DFT results

According to DFT-r2SCAN, Ho2Fe2Ge2C in C2/m (element: H) (remark: 4f levels left out) has an average binding energy of interstitial H of -0.19 eV, a volume expansion upon H insertion of 2.0 %, an inserted H per f.u. of 2 and an E_hull of the H-filled phase (that phase excluded from the hull) of 124 meV per atom.